DFT results

We ran r²SCAN+D4 on a Hg(Cd) center (site 1 of 2) in MgCd₂Zn₃O₆ [Pm, no. 6] (1 of 4 replaced) and found that its calculated maximum bandgap in the neighbourhood of the Fermi energy is 0.540 eV and its calculated HOMO-LUMO energy gap ΔEHL is 0.540 eV.
We ran PBE0 on Au substituting for Be (site 1 of 2) in Be2SnSiP4 [I-4] (1 in 10) and found that its calculated maximum bandgap in the neighbourhood of the Fermi energy is 1.119 eV, its calculated HOMO-LUMO energy gap ΔEHL is 0.000 eV, its M_tot per cell is 1 μB and its largest atomic spin magnetic moment is 0.126 μB.
When a C(P) center in GaB₄P₄Sb [I4̄, no. 82] (1 of 16 replaced) is calculated with HSE06, the calculated maximum bandgap in the neighbourhood of the Fermi energy is 1.471 eV and the calculated HOMO-LUMO energy gap ΔEHL is 0.000 eV.
We ran HLE16 on Na₂SO₃ [P3̄, no. 147] and found that its calculated maximum bandgap in the neighbourhood of the Fermi energy is 5.970 eV and its calculated HOMO-LUMO energy gap ΔEHL is 5.970 eV.
We ran LMBJ on neutral K on the Rb site in Cs4RbKSb2 [P-6m2] (32-atom simulation cell) and found that its calculated maximum bandgap in the neighbourhood of the Fermi energy is 1.392 eV and its calculated HOMO-LUMO energy gap ΔEHL is 1.392 eV.
We ran r2SCAN on Ni substituting for Cu in CsCu3O2 [P-3m1] (1 in 18) (remark: doubtful) and found that its calculated maximum bandgap in the neighbourhood of the Fermi energy is 0.834 eV.
We ran r²SCANh on a neutral Reᵢ center in MgAcReO₆ [P312, no. 149] (27-site supercell) (remark: doubtful) and found that its calculated maximum bandgap in the neighbourhood of the Fermi energy is 1.070 eV.
We ran AK13 on Na₆OTe₂ [P3̄m1, no. 164] and found that its calculated maximum bandgap in the neighbourhood of the Fermi energy is 4.503 eV and its calculated HOMO-LUMO energy gap ΔEHL is 4.503 eV.
We ran RS-DDH on YLu₂ScO₆ [R3, no. 146] and found that its calculated maximum bandgap in the neighbourhood of the Fermi energy is 6.865 eV and its calculated HOMO-LUMO energy gap ΔEHL is 6.865 eV.
We ran r²SCAN+rVV10 on Al6N2P3As [Cm] and found that its calculated maximum bandgap in the neighbourhood of the Fermi energy is 1.029 eV and its calculated HOMO-LUMO energy gap ΔEHL is 1.029 eV.
When BaHOCl [Pnma, no. 62] is calculated with PBEsol, the calculated maximum bandgap in the neighbourhood of the Fermi energy is 5.119 eV and the calculated HOMO-LUMO energy gap ΔEHL is 5.119 eV.
When a neutral Hg(Ba) center in RbBaHgBi [F4̄3m, no. 216] (32-site supercell) is calculated with PBEsol, the calculated maximum bandgap in the neighbourhood of the Fermi energy is 0.402 eV and the calculated HOMO-LUMO energy gap ΔEHL is 0.288 eV.
In the lab, undoped Zn2SiO4 (willemite, R-3) shows a band gap of 5.4 eV. When Cd substituting for Zn (site 2 of 3) in Zn2SiO4-V [Imma] (1 in 8) is calculated with rev-vdW-DF2, the calculated maximum bandgap in the neighbourhood of the Fermi energy is 2.165 eV and the calculated HOMO-LUMO energy gap ΔEHL is 2.165 eV.
We ran HSE06 on In₂GaBP₄ [Pm, no. 6] and found that its calculated maximum bandgap in the neighbourhood of the Fermi energy is 0.901 eV and its calculated HOMO-LUMO energy gap ΔEHL is 0.901 eV.
When a F(O) center (site 2 of 3) in Sn₅O₆ [P2₁/c, no. 14] (1 of 24 replaced) is calculated with HSE06 (remark: doubtful: the moment doesn't fit the electron count, so bands are partly filled on this k-mesh), the calculated maximum bandgap in the neighbourhood of the Fermi energy is 1.136 eV, the calculated HOMO-LUMO energy gap ΔEHL is 0.000 eV, the M_tot per cell is 0.500 μB and the largest atomic spin magnetic moment is 0.040 μB.
When an Al(Zn) center (site 2 of 6) in MgZn₆O₇ [R3m, no. 160] (4.17% Al-doped) is calculated with PBEsol (remark: doubtful), the calculated maximum bandgap in the neighbourhood of the Fermi energy is 0.577 eV.
When a neutral Zn(Cd) center (site 1 of 5) in ordered Mg₀.₂₅Cd₀.₆₂₅Zn₀.₁₂₅S [Cm, no. 8] (32-site supercell) is calculated with HSE06, the calculated maximum bandgap in the neighbourhood of the Fermi energy is 2.792 eV and the calculated HOMO-LUMO energy gap ΔEHL is 2.792 eV.
We ran HSE06 on Sb substituting for Te in Ga2Se2Te [I41md] (1 in 6) and found that its calculated maximum bandgap in the neighbourhood of the Fermi energy is 1.303 eV, its calculated HOMO-LUMO energy gap ΔEHL is 1.303 eV, its M_tot per cell is 1 μB and its largest atomic spin magnetic moment is 0.383 μB.
We ran HSE06 on ordered Cs₁.₅K₀.₅AgSb [Pm, no. 6] and found that its calculated maximum bandgap in the neighbourhood of the Fermi energy is 1.625 eV and its calculated HOMO-LUMO energy gap ΔEHL is 1.625 eV.
In the lab, AgGaSe2 (I-42d) shows a band gap of 1.8 eV (chalcopyrite, 298 K, direct). We ran HSE06 on chalcopyrite AgGaSe₂ and found that its calculated maximum bandgap in the neighbourhood of the Fermi energy is 1.411 eV and its calculated HOMO-LUMO energy gap ΔEHL is 1.411 eV.
When Pb₆SSeTe₄ [P1, no. 1] is calculated with HSE06, the calculated maximum bandgap in the neighbourhood of the Fermi energy is 1.097 eV and the calculated HOMO-LUMO energy gap ΔEHL is 1.097 eV.
We ran LDA on Zn4STe3 [I-42m] and found that its calculated maximum bandgap in the neighbourhood of the Fermi energy is 1.041 eV and its calculated HOMO-LUMO energy gap ΔEHL is 1.041 eV.
We ran HSE06 on a Sn(P) center in Ag₅PO₄Se [P4/nmm, no. 129] (1 of 4 replaced) and found that its calculated maximum bandgap in the neighbourhood of the Fermi energy is 1.172 eV and its calculated HOMO-LUMO energy gap ΔEHL is 0.000 eV.
When a neutral Liᵢ center in ordered Ge₀.₄Si₀.₆ [I4₁, no. 80] (40-site supercell) is calculated with HSE06, the calculated maximum bandgap in the neighbourhood of the Fermi energy is 1.006 eV and the calculated HOMO-LUMO energy gap ΔEHL is 0.000 eV.
When a Bi(S) center (5-fold site) in BaLaAgS₃ [Cmcm, no. 63] (1 of 18 replaced) is calculated with B3PW91 (remark: doubtful), the calculated maximum bandgap in the neighbourhood of the Fermi energy is 0.957 eV and the calculated HOMO-LUMO energy gap ΔEHL is 0.957 eV.
When a Cd(In) center (site 3 of 4) in In₄Ga₂AlP₇ [R3m, no. 160] (1 of 12 replaced) is calculated with PBEsol (remark: doubtful: it relaxed to a cell whose proportions differ from the given one's by over 8%), the calculated maximum bandgap in the neighbourhood of the Fermi energy is 0.424 eV and the calculated HOMO-LUMO energy gap ΔEHL is 0.000 eV.
We ran r²SCAN+rVV10 on a Nb(W) center in a sheet of ordered W₀.₅Mo₀.₅S₀.₅Se₁.₅ (1 of 6 replaced) and found that its calculated maximum bandgap in the neighbourhood of the Fermi energy is 1.597 eV and its calculated HOMO-LUMO energy gap ΔEHL is 0.000 eV.
When a neutral v(Te) center in Na₂TiTeO₆ [R3, no. 146] (40-site supercell) is calculated with HSE06 (remark: doubtful), the calculated maximum bandgap in the neighbourhood of the Fermi energy is 1.840 eV.
When a P(O) center in LiH₂OCl [Pmma, no. 51] (1 of 8 replaced) is calculated with DD-RSH-CAM (remark: doubtful), the calculated maximum bandgap in the neighbourhood of the Fermi energy is 5.006 eV.
We ran HLE16 on a neutral v(S) center (site 2 of 5) in Sn₄PtS₁₀ [P3̄m1, no. 164] (45-site supercell) and found that its calculated maximum bandgap in the neighbourhood of the Fermi energy is 1.016 eV and its calculated HOMO-LUMO energy gap ΔEHL is 1.016 eV.
We ran PBEsol on a neutral Alᵢ center in In₂AlP₃ [C222, no. 21] (24-site supercell) and found that its calculated maximum bandgap in the neighbourhood of the Fermi energy is 0.340 eV and its calculated HOMO-LUMO energy gap ΔEHL is 0.000 eV.
We ran HSE06 on S substituting for O (3-fold site) in Zr3GeO8 [Fmm2] (1 in 16) and found that its calculated maximum bandgap in the neighbourhood of the Fermi energy is 3.946 eV and its calculated HOMO-LUMO energy gap ΔEHL is 3.946 eV.